Simulation summary

According to DD-r2SCAN, Ru on Ge's site in rutile GeO2 [P42/mnm] (net spin 2 μB at charge 0 and 1 μB at charge -1) (remark: such barriers missed their lab check, and real ones can be far lower) has a classical capture barrier from the configuration-coordinate curves (electron capture at charge 0) of 0.19 eV, a Marcus capture barrier (electron capture at charge 0) of 0.18 eV, a classical capture barrier from the configuration-coordinate curves (hole capture at charge -1) of 2.34 eV and a Marcus capture barrier (hole capture at charge -1) of 2.29 eV.

At the B3LYP-D4/C-PCM level, Hf–O bond cleavage in Hf(OH)3-OHf(OH)3 (a cluster model of HfO2) by HF in aqueous solution (6 additional explicit water molecules, 1 M etchant, pathway in which the metal first binds the incoming group) (remark: this method missed its lab check; the metal has fewer neighbors than in many solids, so may react far more easily than its film; the metal may hold too few waters; ωB97M-V's barriers on metals are below measured ones; forms with a further bridge, which can be much lower, were left out) shows a Gibbs energy rise at 25 °C (between the two points that set ωB97M-V's barrier) of 54.6 kJ/mol.

According to r2SCAN+rVV10//rev-vdW-DF2, the reaction HCOOH* → HCOO* + H* on Mo(321) precovered with 5.4 I per nm² (1.11 nm² cell) (remark: the same calculation in rev-vdW-DF2 missed its lab check on clean surfaces' barriers; any barrier to entering the layer is left out) has an energy of the transition state relative to the gas-phase reactant of -0.41 eV.

According to HSE06, the vacancy–Ga complex (V_Mg–Ga_Mg) in rock-salt MgO (charge +1, spin 1, about C2v symmetry, nucleus: Mg with 6 O at 2.04 to 2.15 Å, 2.15 Å from the atom with the most spin, mean of 4 alike) (remark: the isotropic part lacks core polarization) has an isotropic ²⁵Mg hyperfine coupling a of 1.15 MHz and an axial ²⁵Mg hyperfine coupling b (A∥ = a + 2b) of -0.11 MHz.

At the r2SCAN ΔSCF level, the Mg–Be complex (Mg_In–Be_In) in zinc-blende InP [F-43m] (charge 0, atom: Mg with 3 P at 2.45 to 2.48 Å, part of the defect) (remark: such values missed their lab check, which had only other elements; one k-point can split like atoms by about 0.3 eV; the frozen core may make Mg's shifts 10 to 20% too large) shows a core-level Mg 2p binding-energy shift (relative to Mg on In's site at charge -1) of 0.98 eV, an initial-state part of the Mg 2p shift (relative to Mg on In's site at charge -1) of 0.96 eV and a final-state (screening) part of the Mg 2p shift (relative to Mg on In's site at charge -1) of 0.02 eV.

According to optB88-vdW//rev-vdW-DF2, the surface reaction SiH3Cl* → SiH3* + Cl* on silicon-terminated tetragonal MoSi2(112) precovered with 4.0 N(CH3)2/nm² (cell cross-section 1.24 nm^2) (remark: the same calculation in rev-vdW-DF2 missed its lab check on clean surfaces' barriers; the barrier may be too low, as DFT didn't follow the whole path) has an activation barrier from the adsorbed reactant of 1.45 eV and an energy of the transition state relative to the gas-phase reactant of 1.03 eV.

According to PBEsol ΔSCF on r2SCAN+rVV10 geometries, a surface Pt atom (bonded to 9 Pt, and to Ga of the adsorbate; level with the adsorbate-free surface's top heavy atom; one of 3 alike) beside the adsorbed product of the step GaMe3 → GaMe2* + Me* on pristine Pt(111) (adsorbate coverage of 0.94 per nm²) (remark: its lab check passed, but had no case like this; the program warned about the relaxation's electronic state; the product may have lower forms) has a core-level Pt 4f7/2 binding energy (from the Fermi level, calibrated to one measured line) of 70.86 eV and a core-level Pt 4f7/2 binding-energy shift (relative to the substrate's own line) of -0.20 eV.

At the optB86b-vdW on r2SCAN geometries level, vacancy-mediated Mg diffusion in MoP [P-6m2] (Mo-site substitutional–vacancy pair, vacancy also on the Mo site) (remark: not checked against measurements; a structure wasn't relaxed in its final electronic state) shows a solute-vacancy binding energy (positive if they attract) of 0.19 eV.

According to r2SCAN ΔSCF, the N–Al complex (N_C–Al_Si) in 4H-SiC (4H polytype, charge 0, on the Si site with 4 C at 1.88 to 1.89 Å and the C site with 4 Si at 1.88 to 1.90 Å, atom: Al with 3 C at 1.96 to 1.97 Å and 1 N at 2.00 Å, part of the defect) (remark: such values missed their lab check, which had only other elements) has a core-level Al 2p binding-energy shift (relative to Al on Si's site at charge -1) of 1.08 eV, an initial-state part of the Al 2p shift (relative to Al on Si's site at charge -1) of 1.01 eV and a final-state (screening) part of the Al 2p shift (relative to Al on Si's site at charge -1) of 0.07 eV.

According to r2SCAN, Ge3N4 [P63/m] (β-Si3N4 structure, uniaxial tensile stress along [10-10]) has a distance between the Ge-N neighbours that the load stretches most (at 0% tensile strain) of 1.849 Å, a distance between the Ge-N neighbours that the load stretches most (at 1% tensile strain) of 1.854 Å, a distance between the Ge-N neighbours that the load stretches most (at 2.5% tensile strain) of 1.865 Å, a distance between the Ge-N neighbours that the load stretches most (at 5% tensile strain) of 1.885 Å, a distance between the Ge-N neighbours that the load stretches most (at 7.5% tensile strain) of 1.908 Å and a distance between the Ge-N neighbours that the load stretches most (at 10% tensile strain) of 1.937 Å.

According to HSE06 on r2SCAN geometries, a Ga atom (bonded to 5 O; 3.87 Å from the defect) at interstitial H (charge -1; as a hydroxyl; nearest metals Zn at 2.4 Å, Zn at 2.4 Å, Ga at 2.8 Å, In at 2.9 Å and Ga at 3.0 Å) in non-crystalline In–Ga–Zn oxide with [In]:[Ga]:[Zn] = 2:1:1 (remark: such values missed their lab check; a learned potential made the glass; it may ionize in a larger cell; metals trap two of the electrons, and in HSE06 such forms are almost never as stable as charge +1) has a quadrupole coupling C_Q of ⁷¹Ga of 22.8 MHz.

According to HSE06 on r2SCAN geometries, cobalt interstitial in amorphous Na2Si2O5 (ensemble mean over amorphous models, lowest-energy site in each) (remark: not checked against measurements; a learned potential made the glass; inside a band) has a transition level above valence band (+3/+2) of -0.15 eV.

According to r2SCAN+rVV10, the band of the umbrella of CH3 bonded to C (3 modes per cell) at the reacting site before the step O-H* + O-SiH2(NHtBu)* → (O)2SiH2* + tBuNH2 (earlier: SiH2(NHtBu)2 binds at O-H and loses NHtBu as tBuNH2) on amorphous InGaZnO4 with 6.9 OH per nm² (1.2 nm² cell) (remark: not checked against measurements; one small patch, and a learned potential made the glass) has an infrared intensity (per cell, field normal to the surface) of 12 km/mol.

According to r2SCAN, an O atom (bonded to 1 In and 2 Ga; 2.84 Å from the defect) at an O vacancy (charge 0; the missing O was bonded to 2 In and 1 Ga; nearest metals Ga at 1.5 Å, In at 1.8 Å, In at 2.3 Å, Ga at 3.4 Å and Ga at 3.4 Å) in non-crystalline In-Ga oxide of metal composition In:Ga = 1:2 (remark: not checked against measurements; a learned potential made the glass; with the core hole its sign may differ) has an initial-state O 1s binding-energy shift (relative to its element's mean in the defect-free film) of 0.11 eV and an initial-state O 1s binding-energy shift (relative to the same atom without the defect) of 0.34 eV.

According to HISS, Fe at the Zr position in m-ZrO2 (total spin moment of 5 μB in the -1 charge state and 4 μB in the -2 charge state) (remark: the carrier changes its orbital on the way; the host also self-traps holes; such barriers missed their lab check, and real ones can be far lower) has a classical capture barrier from the configuration-coordinate curves (hole capture at charge -2) of 1.92 eV and a Marcus capture barrier (hole capture at charge -2) of 1.71 eV.

At the optB88-vdW//rev-vdW-DF2 level, the reaction Sc(Me-amd)3* → Sc(CH3NC(CH3)NCH2)(Me-amd)2* + H* on Al/Sc-terminated Al3Sc(111) precovered with 6.9 H per nm² (2.03 nm² cell, Me-amd: N,N'-dimethylacetamidinate) (remark: the same calculation in rev-vdW-DF2 missed its lab check on clean surfaces' barriers; the layer rearranges into a higher form than its reference, and a lower one may exist; the search may have missed a lower arrangement of the layer) shows an activation barrier from the adsorbed reactant of 1.19 eV and an energy of the transition state relative to the gas-phase reactant of -1.01 eV.

According to HSE06, Pd at the Ga position in beta-Ga2O3 (charge 0, spin 1/2, on the Ga site with 6 O at a mean 2.00 Å, about C1 symmetry, nucleus: O with 2 Ga at 1.84 to 1.95 Å and 1 Pd at 2.02 Å, 2.02 Å from the atom with the most spin) has a net p spin on the atom (in its PAW sphere) of 0.023 electrons.

According to r2SCAN, the P–B complex (P_Ge–B_Ge) in zinc-blende Si0.5Ge0.5 (an ordered alloy, charge 0, Cs symmetry, local vibrational mode: the 9th highest of 10, in a phonon gap) (remark: its lab check passed, but had no case like this) has an isotope shift of the harmonic wavenumber (¹⁰B in place of ¹¹B at the defect's B) of 1.7 cm-1.

At the HISS level, S on O's site near the interface of amorphous HfO2 on monolayer MoS2 (5.5 Å into the amorphous HfO2 from interface 2, at a site bonded to 3 Hf) (remark: one site in one model; not converged with the cell's size; its depth differs with its charge; the same calculation in HSE06 missed its lab check) shows an effective correlation energy U (charge +3) of -1.24 eV, an effective correlation energy U (charge +2) of 1.75 eV and an effective correlation energy U (charge +1) of -1.36 eV.

According to DD-PBE0 on HSE06 geometries, the Sc–Ca complex (Sc_Ga–Ca_Ga) in α-GaN (charge 0, spin 1/2, about C1 symmetry, nucleus: Ga with 4 N at 1.92 to 1.96 Å, 1.96 Å from the atom with the most spin, the lower in isotropic coupling's size of 2 such) (remark: the isotropic part lacks core polarization) has an isotropic ⁶⁹Ga hyperfine coupling a of -90.8 MHz and an axial ⁶⁹Ga hyperfine coupling b (A∥ = a + 2b) of 1.71 MHz.

According to r2SCAN+rVV10, the band of the symmetric N-H stretch of hydrogen-bonded NH2 bonded to Si (one mode per cell) at the reacting site after the step N-H* + Hf(NMe2)4 → N-Hf(NMe2)3* + HNMe2 on amorphous Si3N4 with 4.3 NH2 and 4.3 NH per nm² (1.2 nm² cell) (remark: one small patch, and a learned potential made the glass; the product may have lower forms) has a mean length of the stretching bonds of 1.009 Å, a Cartesian force constant between the bond's two atoms (along the bond) of 42.5 eV/Å² and a hydrogen-bond length from H to N of 2.17 Å.

According to r2SCAN ΔSCF on r2SCAN+rVV10 geometries, an S atom (bonded to 2 O, and to 2 Ru of the surface) of intact adsorbed SO2 on Ru(0001), with a quarter layer of O in hcp hollows (2×2) (coverage 0.99 per nm²) has a core-level S 2p3/2 binding energy (from the Fermi level, calibrated to one measured line) of 164.88 eV.

According to HSE06-D3(BJ)//r2SCAN+rVV10, the reaction AsH3(g) → AsH2* + H* (dissociative adsorption; AsH2 goes to the Al rest atom and H to the Al adatom) at an adatom and the nearest rest atom (bare Al and bare Al) on Al-adatom (2 × 2) structure of the clean AlN(0001) surface (slab area 1.00 nm² per cell) (remark: not checked against measurements) has an adsorption energy before reaction (negative if bound) of -1.46 eV and a reaction energy (from the separated reactants to the product, at the best site found) of -2.12 eV.

According to LAK on r2SCAN geometries, an In atom (neighbours O at 2.07, 2.15, 2.19, 2.19, 2.20 and 2.48 Å; nearest metal Zn at 2.91 Å; 5.59 Å from the defect) at an O vacancy with one H 2.7 Å away (charge 0; as H on metal; the missing O was bonded to 2 In and 2 Zn; the metals nearest to the vacant site are In at 2.0 Å, Zn at 2.0 Å, In at 2.2 Å, Zn at 2.7 Å and Ga at 3.6 Å) in non-crystalline In–Ga–Zn oxide with [In]:[Ga]:[Zn] = 5:1:6 (remark: a learned potential made the glass; this form is never the stable one in HSE06) has a net s spin on the atom (in its PAW sphere) of 0.001 electrons, a net p spin on the atom (in its PAW sphere) of 0.002 electrons and a net d spin on the atom (in its PAW sphere) of 0.001 electrons.

According to LDA, GaN in the flat-layer P6_3/mmc-type hexagonal structure (planarity imposed), with Mg on 16.7% and Hf on 16.7% of cation sites (in-plane lattice fixed to that of wurtzite (0001) at 0% biaxial strain, one Ga32Mg8Hf8N48 special quasirandom structure) (remark: not checked against measurements) has an energy relative to the wurtzite film of 338.4 meV per formula unit.

At the LC-ωPBE-D3(BJ)/SMD//B3LYP-D4 level, the aqueous cleavage of the Al-O bond of AlF2(H2O)-OAl(OH)2(H2O) (a cluster model of Al2O3) by HF2⁻ (3 further explicit waters, etchant at 1 mol/L, a path on which the metal first binds the new group) (remark: this method missed its lab check; the change with temperature is unreliable; the metal has fewer neighbors than in many solids, so may react far more easily than its film; the metal may hold too few waters; ωB97M-V's barriers on metals are below measured ones; forms with a further bridge, which can be much lower, were left out) shows a log10 of the Eyring rate per bond in s⁻¹ (80 °C, 1 mol/L of etchant) of 7.4.

At the r2SCAN level, a Zn atom (bonded to 3 O and 1 H; to 4 O without the defect; 1.66 Å from the defect) at an O vacancy holding one H (charge +1; as H on metal; the missing O was bonded to 1 Ga and 3 Zn; nearest metals Zn at 1.8 Å, Zn at 1.9 Å, Zn at 2.8 Å, Ga at 3.0 Å and Zn at 3.2 Å) in non-crystalline Ga-Zn oxide of metal composition Ga:Zn = 1:2 (remark: such values missed their lab check; a learned potential made the glass; includes a lasting rearrangement of the glass) shows a quadrupole coupling C_Q of ⁶⁷Zn of 25.3 MHz and a field-gradient asymmetry η of 0.68.

At the PBEsol level, the N–Cl complex (N_S–Cl_S) in 2H-MoS2 [P63/mmc] (2H polytype, at the measured lattice, charge -1, Cs symmetry, local vibrational mode: the 3rd highest of 4) shows a harmonic wavenumber of 549 cm-1.

According to B3LYP-D4/C-PCM with no outer waters, the aqueous species VOF2(OH)2²⁻ (distorted trigonal bipyramidal, doublet) has a shortest bond length from V to F of 1.931 Å, a longest bond length from V to F of 1.941 Å, a bond length from V to oxo of 1.635 Å and a bond length from V to hydroxide of 1.923 Å.

At the r2SCAN+rVV10 level, N on Se's site in Ge4Se3S [P-1] (an ordered alloy, on the 2i site with 3 Ge neighbours at a mean 2.56 Å) shows a unpaired electrons (charge 0) of 1 and a unpaired electrons (charge -1) of 0.0.

At the B2GP-PLYP-D3(BJ)//ωB97X-D3(BJ) level, the gas-phase dissociative electron attachment e⁻ + Ni(OH)(dmamp) → Ni(dmamp)⁻ + OH (dmamp: 1-dimethylamino-2-methyl-2-propoxo) (remark: not checked against measurements; a ground state's spin is unsure; an electronic state is unsure) shows a thermochemical threshold energy at 0 K of 4.32 eV.

According to r2SCAN+rVV10//rev-vdW-DF2, AlH2(CH2CHCH2)/Ni2Al3(10-11) (Al-terminated) (remark: the same calculation in rev-vdW-DF2 missed its lab check on binding energies) has a harmonic free energy of adsorption at 10 Pa (200 °C) of -1.44 eV, a harmonic free energy of adsorption at 10 Pa (300 °C) of -1.14 eV and a harmonic free energy of adsorption at 10 Pa (400 °C) of -0.83 eV.